ZrCuSb (F-43m) by r²SCAN => volume 20.1 Å³ per atom
intermetallic Ta5HgBi2 (No. 123) by r²SCAN => bulk modulus 55 GPa
HfZr2GeO8 (I-42m) by HSE => calculated least direct gap 6.08 eV
Al18F2Mg5Na2O32 (No. 12) by r²SCAN => density 3.52 g/cm³, energy above competing phases 35 meV/atom, cohesive energy 6.06 eV/atom